First-principles data

At the optB86b-vdW on r2SCAN geometries level, magnesium impurity atoms dissolved in hafnium nitride in Fm-3m, #225 (rich limits set by the pure elements or spontaneous vacancies, ignoring other compounds) (remark: the same calculation in r2SCAN missed its lab check) shows an activation energy for Hf-vacancy-mediated diffusion at equilibrium under Hf-rich conditions, referenced to the most stable site of 6.08 eV and an equilibrium Ea for Hf-vacancy-assisted diffusion from the ground-state site, N-rich of 4.42 eV.